Calculated properties

The (001) surface plane of Mg1 O2 Zn1 [I4₁/amd, #141] (t_film = 8.5 Å) was studied in DFT (PBEsol), where its electron affinity equals 3.19 eV.
Within DFT (PBEsol), the (10-10) surface plane of Gd1 K1 Te2 [R-3m, #166] (t_film = 7.7 Å) is found to have an electron affinity of 4.29 eV.
Within HSE06 hybrid DFT, a 2D form of stannous monofluorophosphate (SnPO₃F) [P2₁/c, #14] (2-layer-thick film) is found to have an electron affinity of 2.41 eV.
Within rSCAN, the (11-20) surface of Ca2NBr [R-3m] (5.5 Å film) is found to have an electron affinity of 2.19 eV.
The (010) surface plane of Cl3 K2 Rb1 [Immm, #71] (t_film = 9.5 Å) was studied in DFT (PBEsol), where its electron affinity equals 1.23 eV.
The Ti_S⁰ defect (3-fold site) in a sheet of titanium trisulphide (TiS₃) (periodic cell with 32 atoms) was studied in r2SCAN meta-GGA (remark: doubtful), where its electron affinity equals 4.89 eV.
A 2D form of Pd2 Se3 [Cmcm, #63] (1-layer) was studied in rVV10, where its electron affinity equals 4.54 eV.
Within MS1, the (010) surface plane of Ag2 Ba2 Se5 Th1 [C2/m, #12] (t_film = 4.3 Å) is found to have an electron affinity of 2.60 eV.
Zr substituting for Hf (next to 6 S) in a sheet of Hf2SnS5Se (1 in 6) was studied in HSE06 hybrid DFT, where its electron affinity equals 5.33 eV.
The (010) surface of Ca4AgCuN2 [Amm2] (3.5 Å film) was studied in r2SCAN meta-GGA, where its electron affinity equals 2.08 eV.
Within r²SCAN+D3(BJ), a 2D form of S1 Sb6 Se3 Te5 [Cm, #8] (1-layer) (remark: doubtful) is found to have an electron affinity of 4.35 eV.
Within DFT-LDA, the (11-20) surface plane of Cd3 Mg1 Se1 Te3 [P3m1, #156] (t_film = 4.5 Å) is found to have an electron affinity of 3.36 eV.
Within HSE12s, the (100) surface of Ga2Al5N7 [C2/m] (9.1 Å film) (remark: doubtful: the cells may differ in a second way, such as a distortion that only some of them made, so their differences needn't come from the stated change) is found to have an electron affinity of 2.36 eV.
Within rVV10, a 2D form of O1 Po1 Th1 [P4/nmm, #129] (1-layer) is found to have an electron affinity of 4.48 eV.
The (010) surface plane of Al1 As3 In4 Sb2 [Cm, #8] (t_film = 8.7 Å) was studied in DFT (PBEsol), where its electron affinity equals 3.94 eV.
Within r2SCAN meta-GGA, the (110) surface plane of Fr2 S2 Te1 [Cmc2₁, #36] (t_film = 12.8 Å) is found to have an electron affinity of 1.88 eV.